Simulation summary

CoCu (Cmmm) by GGA-PBE => magnetic moment 0.80 μB/atom